Simulation summary

With r²SCAN, we obtain for ScRuSn<sub>2</sub> in Pnma a formation enthalpy of -0.5 eV/atom.
Calculations on Pt5Cd4In8 in Amm2 with r²SCAN yield a formation enthalpy of -0.5 eV/atom.
Calculations on Dy<sub>2</sub>Mn<sub>3</sub>Si<sub>5</sub> in P4/mnc with r²SCAN yield a formation enthalpy of -0.6 eV/atom.
Calculations on Ti<sub>5</sub>Te<sub>6</sub> in C2/c with r2SCAN+rVV10 yield a formation enthalpy of -0.8 eV/atom.
Calculations on ThOTe in P4/nmm with r2SCAN+rVV10 yield a formation enthalpy of -2.9 eV/atom.
Calculations on Cs<sub>4</sub>BiCu<sub>6</sub>SbF<sub>22</sub> in P1 with r2SCAN+U yield a formation enthalpy of -2.3 eV/atom.
With r2SCAN+rVV10, we obtain for Cr<sub>2</sub>WSe<sub>5</sub> in P3m1 a formation enthalpy of -0.7 eV/atom.
With r²SCAN, we obtain for Sc<sub>7</sub>Ni<sub>3</sub>P<sub>3</sub>S<sub>5</sub> in Pmm2 a formation enthalpy of -1.7 eV/atom.
Calculations on BaLa<sub>3</sub>Mn<sub>4</sub>O<sub>12</sub> in I4/mmm with r²SCAN yield a formation enthalpy of -2.9 eV/atom.
With r²SCAN, we obtain for HfGa<sub>2</sub> in I4<sub>1</sub>/amd a formation enthalpy of -0.5 eV/atom.
Calculations on Rh<sub>3</sub>Ir<sub>2</sub>O<sub>7</sub> in P3 with r²SCAN yield a formation enthalpy of -0.7 eV/atom.
Calculations on HfMn<sub>2</sub>C<sub>2</sub> in P-3m1 with r²SCAN yield a formation enthalpy of -0.4 eV/atom.
With r²SCAN, we obtain for SrCa<sub>3</sub>Ti<sub>3</sub>VN<sub>8</sub> in P2<sub>1</sub>/m a formation enthalpy of -1.5 eV/atom.
With r2SCAN+rVV10, we obtain for La3ScS6 in Pmc21 (no spin) a formation enthalpy of -2.5 eV/atom.
Calculations on Y2ZnNiSe5 in P-4m2 with r2SCAN+rVV10 yield a formation enthalpy of -1.4 eV/atom.
Calculations on CaZnSn<sub>2</sub> in P4/nmm with r²SCAN yield a formation enthalpy of -0.3 eV/atom.